DFT results

Calculations on Hf2MnCo2 (space group Immm) with r²SCAN yield a Co–Co nearest-neighbor distance of 2.36 Å, a NN Mn–Co separation of 2.43 Å and a NN Hf–Co separation of 2.63 Å.

With r²SCAN, we obtain for Sr2PbO4-type dicadmium stannate an energy separation ΔE to the next valence band of 0.00 eV.

With r2SCAN+rVV10, we obtain for ordered Na$_{0.8}$Li$_{0.2}$Bi (space group P4/mmm) an interband imaginary permittivity ε″ at 3 eV of 1.5 and an interband imaginary permittivity ε″ at 5 eV of 3.9.

With r2SCAN+rVV10 shifted to the HSE06 gap, we obtain for RbBe$_{2}$NpCl$_{8}$ (space group R$\bar{3}$) a n(0) of 1.71, a clamped-ion dielectric permittivity ε(∞) of 2.91, a real part of the complex refractive index at 589 nm of 1.73, an optical birefringence (λ → ∞) of 0.022, a Δn at 589 nm of 0.026 and a V-number of 48.

Calculations on Rb2SnSeS2 (space group C2/m) with r2SCAN+rVV10 yield an electron effective mass at 8° from [10$\bar{1}$] of 0.40 m_0, a m$_{e}$* along b of 0.45 m_0 and an electron effective mass at 15° from [101] of 0.61 m_0.

Calculations on HfZrFeCo (space group F$\bar{4}$3m) with r²SCAN (remark: metallic, and in good metals electrons carry most of the heat) yield a B/G of 1.97, a v$_{l}$ of 4.94 km/s, a transverse acoustic velocity of 2.72 km/s, an average acoustic velocity of 3.03 km/s, a θ$_{Debye}$ of 358 K and a minimum lattice thermal conductivity κ$_{min}$ of 0.91 W/mK.

Calculations on La5Rh2Ag (space group I4/mcm) with r²SCAN yield a net magnetization of 0.14 μB/atom.

With r2SCAN shifted to the HSE06 gap with spin–orbit coupling, we obtain for PbYSbI2 (space group P3m1) a n(0) of 3.01, a clamped-ion dielectric permittivity ε(∞) of 9.08, a real part of the complex refractive index at 589 nm of 3.86, an optical birefringence (λ → ∞) of 0.088, a Δn at 589 nm of 0.469 and a direct absorption onset at α = 1 μm⁻¹ of 1.87 eV.

With r²SCAN, we obtain for Nb$_{2}$Co$_{2}$In (space group Cmmm) an E$_{form}$ of -0.05 eV atom⁻¹.

Calculations on Ti4BTe2 (space group I4/m) with r²SCAN yield a d(log moment)/d(log volume) of 2.36 and an inverse volume compressibility of 79.9 GPa.

Calculations on Cs$_{2}$KAlSb$_{2}$ (space group Ibam) with r2SCAN+rVV10 yield an electron effective mass of 0.48 m_0.

Calculations on CeMnInCl$_{6}$ (space group P$\bar{3}$1c) with r2SCAN+U+rVV10 yield a calculated min. direct gap of 1.20 eV.